Calculated properties

We ran PET-OMat-S (machine-learned potential) on WGeSi (I4mm) and found that its bulk modulus K is 189 GPa. We ran MACE-MPA-0 (machine-learned potential) on ordered Sb₂Se₁.₅Te₁.₅ (C2/m) and found that its bulk modulus K is 15 GPa. In the lab, W (Im-3m) shows a bulk modulus of 311 GPa (bcc). We ran PBE on alpha-wolfram and found that its bulk modulus K is 305 GPa. When Cd3Sb2P4 (P-43m) is calculated with PBE, the bulk modulus K is 50 GPa. When Pb₂Si₃C₅ (C2) is calculated with PBE, the bulk modulus K is 156 GPa. We ran rigid-ion Morse (force field) on ordered ScMg₀.₅Zn₀.₅AlO₄ (Imm2) and found that its bulk modulus K is 187 GPa. We ran PBEsol on W₂MoGeSi₅ (Cm) and found that its bulk modulus K is 221 GPa. We ran PET-OMat-S (machine-learned potential) on Zr₆CN₅ (P-3m1) and found that its bulk modulus K is 233 GPa. We ran MACE-MPA-0 (machine-learned potential) on Ga₂AlAsSb₂ (Cm) and found that its bulk modulus K is 53 GPa. We ran PBEsol on Pt₃PdGeSi₃ (Pm) and found that its bulk modulus K is 181 GPa. We ran MACE-MPA-0 (machine-learned potential) on CrMo₃C₂N₂ (P-3m1) and found that its bulk modulus K is 386 GPa. When Rb₂LiFeF₆ (P-3m1) is calculated with PBE, the bulk modulus K is 23 GPa. When HfNb₅N₆ (P-6m2) is calculated with SevenNet-l3i5 (machine-learned potential), the bulk modulus K is 299 GPa. When In₄AlGaP₄As₂ (Cm) is calculated with PET-OMAD-S (machine-learned potential), the bulk modulus K is 64 GPa. When BaPbZr₂O₆ (Pmm2) is calculated with revPBE, the bulk modulus K is 120 GPa. When TiNbRu2 (P4/mmm) is calculated with MACE-MPA-0 (machine-learned potential), the bulk modulus K is 221 GPa. We ran PBEsol on Sr2ZrTiO6 (P4/m) and found that its bulk modulus K is 166 GPa. We ran WC on Be₃Y₂As₄ (P-6m2) and found that its bulk modulus K is 72 GPa. We ran PET-OMat-S (machine-learned potential) on WSiC2 (R3m) and found that its bulk modulus K is 216 GPa. We ran PET-MAD-S 1.6 (machine-learned potential) on K3Mg2CdF9 (P-3m1) and found that its bulk modulus K is 73 GPa. We ran PET-OMAD-S (machine-learned potential) on ordered In₀.₄Ga₀.₄Al₀.₂As (R3m) and found that its bulk modulus K is 59 GPa. We ran EAM (force field) on Fe₇Co₅NiPt (Amm2) and found that its bulk modulus K is 195 GPa. We ran MACE-MPA-0 (machine-learned potential) on ordered Sn₂Si₀.₅Ge₀.₅N₄ (Pm) and found that its bulk modulus K is 139 GPa. When Ga5P2As3 (Imm2) is calculated with MACE-MPA-0 (machine-learned potential), the bulk modulus K is 75 GPa. We ran GFN1-xTB (tight binding) on GaAl₅As₂P₄ (Pm) and found that its bulk modulus K is 69 GPa. We ran MACE-MPA-0 (machine-learned potential) on VMnSi₄ (C2/m) and found that its bulk modulus K is 194 GPa. When ordered Al₀.₇₅Ga₀.₂₅H₃ (R-3m) is calculated with PBE, the bulk modulus K is 33 GPa. When ordered Mg₀.₅Zn₀.₅Se (R3m) is calculated with PBEsol, the bulk modulus K is 55 GPa. When La₃TiAl₂O₉ (P-3m1) is calculated with SevenNet-0 (machine-learned potential), the bulk modulus K is 175 GPa. We ran PBEsol on InAl2N2P (P3m1) and found that its bulk modulus K is 124 GPa. When ordered MgAl₀.₅In₀.₅PO₅ (P2₁) is calculated with MACE-MPA-0 (machine-learned potential), the bulk modulus K is 63 GPa. We ran PBEsol on Ga5PAs2Sb2 (R3m) and found that its bulk modulus K is 62 GPa.